Computed values

formula; symmetry; case; theory; lowest Christoffel eigenvalue ρv² over all propagation directions at 24.5% shear strain [GPa]
V2AlC; P63/mmc; MAX-phase structure, in shear on (10-10) along [-12-10], other stresses relaxed; r²SCAN; 4.3